{"compound": "Ru/o-HfO2/Ru stack in short circuit ((001)-oriented Pca2_1 film, (0001)-oriented metal)", "system": "8 cation planes thick, hcp Ru strained to fit the film, abrupt single-domain model, polarization counted from cubic fluorite, polarized from bottom to top, with one O moved from the film's outermost layer into the electrode at the bottom interface, one per 79 Å², neutral cell", "method": "PBEsol with a finer k-mesh on r²SCAN+rVV10 geometries", "remark": "the same calculation in r2SCAN+rVV10 missed its lab check; the electrode is strained by up to 6.4%; the moved atom left the layer that it was put in", "ΔE for O transfer (film → electrode) [eV]": 3.43}
{"compound": "α-cristobalite SiO2(101) surface with 4.9 single silanol groups per nm²", "system": "band of the Si-O stretch of OH bonded to Si (mixed with the bend of OH bonded to Si; motion of the slab's own bonds; 5 modes per cell) at the reacting site before the step Y-O-H* + HfCl4 → Y-O-HfCl3* + HCl (earlier: YCp3 binds at O-H and loses Cp as CpH, then H2O replaces the grafted group's Cp with OH, releasing CpH (twice)), computational cell 1.6 nm² in area", "method": "r²SCAN+rVV10", "remark": "not checked against measurements; one OH had gained or lost an atom beforehand, which the equation doesn't show; noisy force constants", "IR band intensity per simulation cell (electric field along the surface normal) [km/mol]": 320}
{"compound": "AlGaSb2", "space_group": "P-4m2", "system": "Ti_{i}, alloy with an ordered atomic arrangement", "method": "r²SCAN+rVV10", "QTAIM charge of the Ti atom with the defect in the +2 charge state [e]": 1.15, "QTAIM charge of the Ti atom with the defect in the +1 charge state [e]": 1.01}
{"compound": "AlN(0001), with three F for every four top Al atoms", "system": "Al atom (bonded to 2 C and Cl, and to F of the surface) of intact adsorbed AlMe2Cl, coverage 1.00 per nm²", "method": "r²SCAN+rVV10", "remark": "the slab has an unscreened polarization field; at best metastable, as a reacted form is lower; a bond of the surface opens", "shortest Al–C bond [Å]": 1.91, "maximum Al–C bond length [Å]": 2.00, "Al-Cl bond distance [Å]": 2.26, "Al–F bond length to the surface [Å]": 1.77, "z − z(top heavy atom of the adsorbate-free surface) [Å]": 1.0}
{"compound": "a-In2O3", "system": "In atom (bonded to 5 O and 1 H; to 6 O without the defect; 2.04 Å from the defect) at an O vacancy holding two H (charge 0; as two H on metals; the missing O was bonded to 4 In; nearest metals In at 2.1 Å, In at 2.2 Å, In at 2.4 Å, In at 2.9 Å and In at 3.9 Å)", "method": "DFT (r2SCAN)", "remark": "not checked against measurements; a learned potential made the glass; with the core hole its sign may differ", "In 1s XPS binding energy shift (initial-state approximation) referenced to the mean of all In sites in the defect-free film [eV]": 0.26, "ΔEB(In 1s, initial state) with respect to the same site in the defect-free cell [eV]": 0.18}
{"compound": "the reactant complex of the gas-phase oxidative addition Ru(C2H5)Cp(CO) + PH3 → RuH(C2H5)(PH2)Cp(CO)", "system": "singlet", "method": "ωB97X-D3(BJ)", "molar entropy at 298 K and 1 bar referenced to the isolated reactants [J/(mol K)]": -147.0, "overall charge on the first reactant's atoms by Hirshfeld (stockholder) partitioning [e]": -0.14}
{"compound": "orthorhombic (Pca2_1) Hf0.5Zr0.5O2(001) ferroelectric capacitor with Ti-terminated TiN(111) electrodes at zero bias", "system": "8 cation planes thick, ordered alloy, rock-salt TiN strained to fit the film, single domain, polarization counted from cubic fluorite, with Al in place of all the outermost cations and 1/2 O removed for each outermost cation at its top interface, polarized away from the top interface", "method": "PBEsol on r²SCAN+rVV10 geometries", "remark": "the same calculation in HSE06 missed its lab check; the film became distorted at an interface", "Φn (P pointing away from the interface) [eV]": 1.35, "EC − EF at the interface that the polarisation points towards [eV]": 0.28, "p-type Schottky barrier with polarisation pointing away from the interface [eV]": 2.67, "hole barrier height for polarization directed toward the interface [eV]": 3.74}
{"compound": "MgZnO2", "space_group": "Pmc21", "system": "interstitial Na, an ordered alloy, with the pure elements as reservoirs", "method": "hybrid DFT (HSE06)", "remark": "a lower state may be missing; not checked against measurements", "defect formation energy at mid-gap [eV]": 0.45, "equilibrium charge state for a mid-gap Fermi level [e]": 1, "E_form at the VBM (q = +1) [eV]": -1.49}
{"compound": "B1 TaC", "system": "V_{Ta}-mediated In_{Ta} diffusion, path: the lowest for long-range travel", "method": "DFT (PBEsol)", "remark": "a rival form or path lies close; not checked against measurements", "activation volume for migration (positive when the barrier increases with pressure) [Å^3]": 7.1, "dE_m/dε for in-plane biaxial strain, (001) plane (ε > 0 in tension, min. over orientations) [meV/%]": -415, "maximum ∂Em/∂ε_biax over orientations, (001) plane, tensile strain positive [meV/%]": -170, "min. dE_m/dε over orientations (uniaxial stress ∥ [100], tensile ε > 0) [meV/%]": -179, "largest (most positive) strain coefficient of the migration energy among orientations, under uniaxial tension along [100] [meV/%]": 32}
{"compound": "pristine Pt(111)", "system": "band of the Mo-O stretch of O bonded to Mo and Pt (one mode per cell) at the reacting site after the step MoO2Cl2 → MoO2Cl* + Cl*, computational cell 1.1 nm² in area", "method": "DFT (PBEsol)", "remark": "the product may have lower forms", "mean bond distance of the stretching bonds [Å]": 1.772}
{"compound": "H_i defect in amorphous Al-Sn-Zn oxide, cation ratio Al:Sn:Zn = 1:2:4", "method": "hybrid DFT (HSE06)", "remark": "a learned potential made the glass; not checked against measurements; in r2SCAN it would probably ionise first at some sites", "standard deviation of the easiest single hop's barrier height over sites, for H hopping from metal to metal in charge state -1 [eV]": 0.42}
{"compound": "zincblende ZnS", "system": "nearest-neighbor Be_{Zn}–V_{Zn} pair, minimum-energy geometry along the jump path", "method": "DFT (r2SCAN)", "remark": "not checked against measurements", "lowest principal value of the defect elastic dipole, q = -2, Fermi energy at the valence-band maximum (expansion positive) [eV]": -10.3, "elastic dipole tensor, middle principal component, q = -2, EF at VBM, positive if the defect expands the lattice [eV]": -9.8, "largest elastic dipole eigenvalue at charge -2, Fermi energy at the valence-band maximum (positive if the lattice expands) [eV]": -8.9}
{"compound": "Au on Mo's site in amorphous Mo2C", "system": "mean over sites", "method": "DFT (r2SCAN)", "remark": "not checked against measurements; a learned potential made the glass; some hops end in hardly any well; some hops differ from the host atom's; sites were chosen for an easy hop of the host's atom", "ΔEa vs Mo self-diffusion, vacancy hop (barrier difference − binding) [eV]": -1.17}
{"compound": "AlI3 adsorbed on Al-terminated NiAl(100)", "method": "rev-vdW-DF2", "remark": "some starts fell apart, so it may be short-lived", "ΔZPE of adsorption [eV]": -0.01, "net Bader charge of the adsorbate [e]": -1.61, "work function change upon adsorption at one adsorbate per 1.0 nm² [eV]": -0.01, "highest adsorbate normal-mode frequency (harmonic approximation) [cm-1]": 262}
{"compound": "zincblende BN", "system": "Fe_{i}, net charge -1, 1 unpaired e⁻, 1E20 defects/cc, free-carrier scattering omitted", "method": "r²SCAN + T-matrix and Boltzmann transport", "remark": "this method missed its lab check on dopants that give free carriers; the defect's scattering is probably a little low; leaves out scattering by the defect's spin or reorientation; may not be converged in the phonon mesh", "reduction in lattice thermal conductivity at 300 K [%]": 72, "increase in thermal resistivity at 300 K [m K/kW]": 3.2}
{"compound": "atomic Cl adsorbed on Co/Si-terminated CoSi(100) precovered with 15.4 H per nm²", "system": "1.17 nm² cell", "method": "rev-vdW-DF2", "shortest adsorbate-to-substrate Cl–Si bond distance [Å]": 2.25, "shortest adsorbate-to-substrate Cl–Co bond distance [Å]": 2.39}
{"compound": "bare Ir(111) surface", "system": "I atom (bonded to Ti, and to 3 Ir of the surface) of intact adsorbed TiI4, surface coverage 0.98 nm⁻²", "method": "RPBE ΔSCF on r²SCAN+rVV10 geometries", "remark": "not checked against measurements; partly dissociated, with a bond stretched by over 18%; at best metastable, as a reacted form is lower", "core-level I 3d5/2 binding-energy shift (relative to I bonded to Ti in gaseous titanium tetraiodide, after adding the adsorbate-free surface's work function) [eV]": -0.83}
{"compound": "SiC", "space_group": "P6_3mc", "system": "Ge_Si at the C core of the vacancy-type Frank partial, 4H polytype, b = 1/4[0001], line direction ⟨11-20⟩, fault plane (0001), lowest-energy core found, one defect every 12.3 Å along the line", "method": "HSE06 on r²SCAN geometries", "remark": "the same calculation in r2SCAN missed its lab check in Si; the clean core has a lower form, which was corrected for; the core shifts or is rebuilt, so it depends on the defects' spacing", "Eb to the dislocation (q = 0, Eb > 0 attractive) [eV]": 0.33}
{"compound": "Nb4N3", "space_group": "I4/mmm", "system": "H trapped at a vacancy of N, the lowest of the inequivalent N sites, H next to 6 Nb", "method": "DFT (r2SCAN)", "Bader charge on H [e]": -0.71, "QTAIM atomic basin volume of H [Å^3]": 4.5}
{"compound": "ZrHfO4", "space_group": "Pc", "system": "Cr_{Hf}, polar orthorhombic phase, Hf and Zr in alternate (001) planes, charge +1, spin 1/2, about C1 symmetry, nucleus: Zr with 7 O at 2.03 to 2.30 Å, 3.33 Å from the atom with the most spin", "method": "hybrid DFT (HSE06)", "remark": "hardly checked against measurements for such a metal; may be spin-contaminated; the isotropic part lacks core polarization", "Zr-91 spin-dipolar hyperfine constant A_dip (A∥ = A_iso + 2A_dip) [MHz]": -1.32}
{"compound": "gas-phase ion-pair formation e⁻ + LaH(NEtMe)2 → LaH(NEtMe)⁺ (rearranged) + NEtMe⁻ + e⁻", "method": "ωB97M-V//ωB97X-D3(BJ)", "remark": "not checked against measurements", "thermochemical onset at 0 K [eV]": 7.92}
{"compound": "cubic AlP", "system": "Li_{Al}", "method": "hybrid DFT (HSE06)", "shortest Li–P separation, defect charge +1 [Å]": 2.54, "Li displacement from the ideal lattice site, charge state +1 [Å]": 0.09, "shortest Li–P separation, defect charge 0 [Å]": 2.40, "Li displacement from the ideal lattice site, charge state 0 [Å]": 0.06, "shortest Li–P separation, defect charge -1 [Å]": 2.36, "Li displacement from the ideal lattice site, charge state -1 [Å]": 0.04}
{"compound": "MoCo2B4", "space_group": "Immm", "method": "RPBE", "remark": "not checked against measurements", "spin-summed Fermi surface area [Å⁻²]": 20.5, "vF (Fermi-surface average) [×10⁵ m/s]": 4.27, "density of states at the Fermi level [states/(eV atom)]": 0.281}
{"compound": "otherwise H-covered Si(110)", "system": "band of the twist of SiH2 bonded to C and Ge (mixed with the rock of CH3 bonded to Si; one mode per cell) at the reacting site after the step SiH3CH3(g) → SiH2CH3* + H* (at two bonded surface atoms (bare Ge and bare Ge)), 1.3 nm² cell", "method": "DFT (PBEsol)", "remark": "not checked against measurements; the product may have lower forms", "IR band intensity per simulation cell (electric field along the surface normal) [km/mol]": 0.3}